compound & system & functional & remark & result \\
\hline
amorphous GaZnO_x (Ga/Zn = 1/2) & Zn atom (bonded to 4 O; 3.11 Å from the defect) at an O vacancy (charge +2; the missing O was bonded to 1 Ga and 3 Zn; nearest metals Ga at 1.8 Å, Zn at 2.2 Å, Zn at 2.3 Å, Zn at 2.3 Å and Zn at 3.1 Å) & LAK on r2SCAN geometries & such values missed their lab check; a learned potential made the glass & ⁶⁷Zn C_Q 17.4 MHz \\
amorphous In-Zn oxide (In:Zn = 1:5) & Zn atom (bonded to 4 O; 3.65 Å from the defect) at an O vacancy holding one H (charge -1; as H on metal; the missing O was bonded to 2 In and 2 Zn; nearest metals Zn at 1.8 Å, In at 2.3 Å, In at 2.4 Å, Zn at 2.7 Å and Zn at 3.6 Å) & HSE06 on r2SCAN geometries & such values missed their lab check; a learned potential made the glass; it may ionize in a larger cell; metals trap two of the electrons, and in HSE06 such forms are almost never as stable as charge +1 & ⁶⁷Zn C_Q -14.9 MHz \\
amorphous In-Zn oxide (In:Zn = 1:2) & Zn atom (bonded to 4 O; 3.43 Å from the defect) at an O vacancy (charge 0; the missing O was bonded to 4 Zn; nearest metals Zn at 1.6 Å, Zn at 1.7 Å, Zn at 1.8 Å, Zn at 2.4 Å and Zn at 3.4 Å) & HSE06 on r2SCAN geometries & such values missed their lab check; a learned potential made the glass & ⁶⁷Zn C_Q -25.0 MHz \\
amorphous In-Ga-Zn oxide (In:Ga:Zn = 3:2:1) & Zn atom (bonded to 3 O; to 4 O without the defect; 2.31 Å from the defect) at an O vacancy with one H 2.9 Å away (charge -1; as H on metal; the missing O was bonded to 1 In, 1 Ga and 2 Zn; the metals nearest to the vacant site are Ga at 1.7 Å, In at 1.9 Å, Zn at 2.2 Å, Zn at 2.3 Å and In at 3.6 Å) & LAK on r2SCAN geometries & such values missed their lab check; a learned potential made the glass; it may ionize in a larger cell; metals trap two of the electrons, and in HSE06 such forms are almost never as stable as charge +1 & ⁶⁷Zn C_Q 42.6 MHz \\
melt-quenched amorphous InGaZnO4 (quench rate 3 K/ps) & Zn atom (bonded to 5 O; to 4 O without the defect; 3.99 Å from the defect) at interstitial H (charge +1; as a hydroxyl; nearest metals Ga at 2.3 Å, Ga at 2.6 Å, In at 2.8 Å, Zn at 2.9 Å and In at 3.0 Å) & HSE06 on r2SCAN geometries & such values missed their lab check; a learned potential made the glass; includes a lasting rearrangement of the glass & ⁶⁷Zn C_Q -16.8 MHz \\
a-InGaZnO (In:Ga:Zn = 1:1:4) & Zn atom (bonded to 4 O; 2.97 Å from the defect) at an O vacancy holding two H (charge 0; as two H on metals; the missing O was bonded to 2 In and 2 Zn; nearest metals In at 2.0 Å, Zn at 2.1 Å, Zn at 2.2 Å, In at 2.9 Å and Ga at 3.1 Å) & DFT-r2SCAN & such values missed their lab check; a learned potential made the glass & ⁶⁷Zn C_Q 19.1 MHz; electric-field-gradient (EFG) asymmetry η 0.65 \\
amorphous InZnO_x (In/Zn = 1/3) & Zn atom (bonded to 4 O; 3.11 Å from the defect) at interstitial H (charge +1; as a hydroxyl; nearest metals Zn at 2.4 Å, Zn at 2.4 Å, Zn at 2.6 Å, In at 2.6 Å and In at 2.9 Å) & HSE06 on r2SCAN geometries & such values missed their lab check; a learned potential made the glass & ⁶⁷Zn C_Q 13.2 MHz \\
amorphous In-Zn oxide (In:Zn = 1:1) & Zn atom (bonded to 4 O; 3.97 Å from the defect) at an O vacancy (charge +2; the missing O was bonded to 1 In and 2 Zn; nearest metals Zn at 2.0 Å, In at 2.1 Å, Zn at 2.4 Å, Zn at 3.4 Å and Zn at 3.4 Å) & HSE06 on r2SCAN geometries & such values missed their lab check; a learned potential made the glass; includes a lasting rearrangement of the glass & ⁶⁷Zn C_Q 18.4 MHz \\
amorphous Ga-Zn oxide (Ga:Zn = 1:5) & Zn atom (bonded to 4 O; 3.59 Å from the defect) at an O vacancy (charge 0; the missing O was bonded to 4 Zn; nearest metals Zn at 1.5 Å, Zn at 1.7 Å, Zn at 2.4 Å, Zn at 2.9 Å and Zn at 3.0 Å) & DFT-r2SCAN & such values missed their lab check; a learned potential made the glass; includes a lasting rearrangement of the glass & ⁶⁷Zn C_Q -13.3 MHz; electric-field-gradient (EFG) asymmetry η 0.52 \\
a-InGaZnO (In:Ga:Zn = 1:1:2) & Zn atom (neighbours O at 2.03, 2.03, 2.05 and 2.15 Å; H at 1.76 Å; nearest metal Zn at 2.75 Å; 1.76 Å from the defect) at interstitial H (charge -1; as H on metal; nearest metals Zn at 1.8 Å, Zn at 1.8 Å, Zn at 2.5 Å, Zn at 2.7 Å and In at 3.0 Å) & DFT-r2SCAN & such values missed their lab check; a learned potential made the glass; usually not the lowest form at this charge & ⁶⁷Zn C_Q 11.5 MHz; electric-field-gradient (EFG) asymmetry η 0.30 \\
a-InGaZnO (In:Ga:Zn = 1:2:1) & Zn atom (bonded to 4 O; 3.23 Å from the defect) at interstitial H (charge +1; as a hydroxyl; nearest metals In at 2.6 Å, Zn at 2.7 Å, In at 2.8 Å, Zn at 2.9 Å and In at 3.0 Å) & LAK on r2SCAN geometries & such values missed their lab check; a learned potential made the glass & ⁶⁷Zn C_Q 32.6 MHz \\
amorphous GaZnO_x (Ga/Zn = 2/1) & Zn atom (bonded to 3 O; to 4 O without the defect; 2.48 Å from the defect) at an O vacancy with one H 3.0 Å away (charge -1; as H on metal; the missing O was bonded to 2 Ga and 2 Zn; the metals nearest to the vacant site are Ga at 1.1 Å, Ga at 1.7 Å, Zn at 2.5 Å, Ga at 3.2 Å and Zn at 3.4 Å) & HSE06 on r2SCAN geometries & such values missed their lab check; a learned potential made the glass; metals trap two of the electrons; includes a lasting rearrangement of the glass & ⁶⁷Zn C_Q 43.2 MHz \\
a-InGaZnO (In:Ga:Zn = 2:1:2) & Zn atom (bonded to 4 O; 3.77 Å from the defect) at interstitial H (charge +1; as a hydroxyl; nearest metals Zn at 2.4 Å, Zn at 2.5 Å, Zn at 2.5 Å, In at 2.6 Å and In at 3.0 Å) & HSE06 on r2SCAN geometries & such values missed their lab check; a learned potential made the glass; includes a lasting rearrangement of the glass & ⁶⁷Zn C_Q 21.1 MHz \\
amorphous In-Ga-Zn oxide (In:Ga:Zn = 1:4:1) & Zn atom (bonded to 5 O at 1.94 to 2.48 Å), defect-free, quenched sample 4 & DFT-r2SCAN & such values missed their lab check; a learned potential made the glass & ⁶⁷Zn C_Q 21.5 MHz; electric-field-gradient (EFG) asymmetry η 0.47 \\
a-InGaZnO (In:Ga:Zn = 1:3:6) & Zn atom (bonded to 4 O; 3.74 Å from the defect) at interstitial H (charge +1; as a hydroxyl; nearest metals Ga at 2.4 Å, Ga at 2.5 Å, Zn at 2.8 Å, In at 3.4 Å and Zn at 3.5 Å) & DFT-r2SCAN & such values missed their lab check; a learned potential made the glass & ⁶⁷Zn C_Q -18.8 MHz; electric-field-gradient (EFG) asymmetry η 0.75 \\
amorphous GaZnO_x (Ga/Zn = 1/1) & Zn atom (bonded to 4 O and 1 H; to 4 O without the defect; 1.46 Å from the defect) at an O vacancy holding one H (charge -1; as H on metal; the missing O was bonded to 1 Ga and 2 Zn; nearest metals Zn at 1.5 Å, Zn at 2.1 Å, Ga at 2.7 Å, Ga at 2.9 Å and Ga at 3.4 Å) & DFT-r2SCAN & such values missed their lab check; a learned potential made the glass; metals trap two of the electrons & ⁶⁷Zn C_Q 38.4 MHz; electric-field-gradient (EFG) asymmetry η 0.61 \\